Computed values

r2SCAN meta-GGA run on SrCaMn2Bi2H2 [Pmma], (012) surface finished: surface energy σ = 0.6 J/m2
r2SCAN meta-GGA run on tetragonal ErRu4ScZr2(104) surface [P4/mmm, #123] finished: surface energy σ = 2.2 J/m2
r²SCAN+D4 run on rhombohedral Bi2Cd5(10-11) surface [R-3m, #166] finished: surface energy σ = 0.4 J/m2
DFT (PBEsol) run on tetragonal N4OTi4(100) surface [I4/m, #87] finished: surface energy σ = 1.4 J/m2
r2SCAN meta-GGA run on orthorhombic AlAu5Ba10(100) surface [Fmm2, #42] finished: surface energy σ = 0.4 J/m2
r2SCAN meta-GGA run on orthorhombic IrOsRe2(101) surface [Pmm2, #25] finished: surface energy σ = 3.8 J/m2
r2SCAN meta-GGA run on Nb3W [Pmma], (011) surface finished: surface energy σ = 2.8 J/m2
r²SCAN+rVV10 run on SnO [P213], (110) surface finished: surface energy σ = 0.6 J/m2
r2SCAN meta-GGA run on orthorhombic Ba2O5W(112) surface [Cmc21, #36] (remark: perhaps lowered by a distortion) finished: surface energy σ = 0.6 J/m2
r²SCAN+rVV10 run on c-BP(311) surface (remark: may be polar) finished: surface energy σ = 2.4 J/m2
r2SCAN meta-GGA run on Zn3V2O8 [R-3m], (01-12) surface finished: surface energy σ = 0.8 J/m2
r²SCAN+rVV10 run on trigonal BiBrTe(11-20) surface [P3m1, #156] finished: surface energy σ = 0.5 J/m2